First-principles data

Task: estimate the PET-OMat-S (machine-learned potential) result for a neutral Cl interstitial in Sb3O4Cl (space group P2/c) (32-atom cell, from the pure elements).
Answer: defect formation energy 0.6 eV